Computed values

| crystal | space group | method | result |
|---|---|---|---|
| Mg2Pd2Al | Immm | r²SCAN | volume-normalised absorption cross-section of a small spherical particle in water over 400–700 nm 23 μm²/μm³; volume-normalised absorption cross-section of a small spherical particle in water over 700–1350 nm 5.5 μm²/μm³ |
| Ga$_{3}$Sn$_{2}$ | #166 | r²SCAN | formation energy 0.14 eV per atom |
| SrIr$_{2}$B$_{2}$ | #70 | r²SCAN | product of resistivity and electron mean free path along the least favourable axis 68.2 ×10⁻¹⁶ Ω m² |
| ScTi$_{3}$Ir$_{4}$ | #123 | r²SCAN | formation energy -0.95 eV per atom |